Calculated properties

formula; system; theory; remark; mean bond length ⟨r⟩ of the stretching bonds [Å]
(101) surface of α-cristobalite SiO2 with 4.9 Q³ silanols/nm²; "band of the Si-O stretch of OH bonded to Si (mixed with the bend of OH bonded to Si; motion of the slab's own bonds; 6 modes per cell) at the reacting site before the step La-O-H* + HfCl4 → La-O-HfCl3* + HCl (earlier: LaCp3 binds at O-H and loses Cp as CpH, then H2O replaces the grafted group's Cp with OH, releasing CpH (twice)), 1.6 nm² cell"; GGA-PBEsol; other bonds also changed, which the equation doesn't show; 1.645